| Formula | Symmetry | Case | Theory | Result | measured |
|---|---|---|---|---|---|
| Bi2Mg2Ca | P-3m1 | - | DFT-r2SCAN | volumetric mass density 5.60 g/cm3; ΔE vs. competing phases -92 meV per atom; cohesion energy 2.72 eV per atom | density 5.8 g/cm³ (Al2CaSi2 type, direct density measurement) |
| CdAg2SiTe2Se2 | C2 | - | r2SCAN+rVV10 | volumetric mass density 5.73 g/cm3; cohesion energy 3.15 eV per atom | - |
| BaY2ZnO5 | Pnma | - | DFT-r2SCAN | volumetric mass density 6.14 g/cm3; ΔE vs. competing phases 1 meV per atom; cohesion energy 6.05 eV per atom | - |
| Pd3CaB | Pm-3m | spin-unpolarized | r2SCAN+rVV10 | volumetric mass density 7.98 g/cm3; cohesion energy 4.92 eV per atom; total DOS at the Fermi energy 0.779 per eV per atom | - |
| MgCu2SiSeS3 | Cm | - | DFT-r2SCAN | volumetric mass density 3.80 g/cm3; ΔE vs. competing phases 15 meV per atom; cohesion energy 3.99 eV per atom | - |
| CrCuP2S6 | C2/c | - | r2SCAN+rVV10 | volumetric mass density 3.22 g/cm3; ΔE vs. competing phases 14 meV per atom; cohesion energy 3.83 eV per atom | - |
| Ca3Al2N4 | C2/c | - | r2SCAN+rVV10 | volumetric mass density 3.24 g/cm3; ΔE vs. competing phases -14 meV per atom; cohesion energy 5.10 eV per atom | Ca3Al2N4 (monoclinic, first polymorph): density 3.097 g/cm³ (single crystal, calculated from X-ray cell) |
| In3AlO6 | Ia-3 | - | r2SCAN+rVV10 | volumetric mass density 6.56 g/cm3; ΔE vs. competing phases 68 meV per atom; cohesion energy 5.08 eV per atom | - |
| KSbP2Se6 | P21 | - | r2SCAN+rVV10 | volumetric mass density 4.21 g/cm3; ΔE vs. competing phases -26 meV per atom; cohesion energy 3.15 eV per atom | - |
| Zr2NaS4 | R-3m | - | DFT-r2SCAN | volumetric mass density 3.69 g/cm3; ΔE vs. competing phases 30 meV per atom; cohesion energy 5.23 eV per atom; total DOS at the Fermi energy 0.42 per eV per atom | - |
| Nb2UO7 | Cmcm | - | DFT-r2SCAN | volumetric mass density 6.85 g/cm3; ΔE vs. competing phases -2 meV per atom; cohesion energy 6.95 eV per atom; total DOS at the Fermi energy 0.09 per eV per atom | - |
| YO(OH) | P21/m | - | r2SCAN+rVV10 | volumetric mass density 4.63 g/cm3; ΔE vs. competing phases -25 meV per atom; cohesion energy 5.99 eV per atom | - |
| Cd3ZnSe4 | P-43m | - | DFT-r2SCAN | volumetric mass density 5.49 g/cm3; ΔE vs. competing phases 9 meV per atom; cohesion energy 2.63 eV per atom | - |
| MoNb3O8 | Cm | - | r2SCAN+U+rVV10 | volumetric mass density 5.05 g/cm3; ΔE vs. competing phases 120 meV per atom | - |
| Bi2Se3O10 | C2/c | - | DFT-r2SCAN | volumetric mass density 6.00 g/cm3; ΔE vs. competing phases -21 meV per atom; cohesion energy 3.71 eV per atom | - |
| HfZn4Cd11Te16 | I-42m | - | r2SCAN+rVV10 | volumetric mass density 5.85 g/cm3; ΔE vs. competing phases 88 meV per atom; cohesion energy 2.59 eV per atom; total DOS at the Fermi energy 0.07 per eV per atom | - |